First-principles data

| Formula | Symmetry | Case | Theory | Energy relative to the unstrained cell [meV/atom] | Mean in-plane stress, positive in tension [GPa] |
|---|---|---|---|---|---|
| SnPbSeTe | R3m, rhombohedral | -2.4% biaxial strain in the (0001) plane | PBEsol | 7.902 | -1.796 |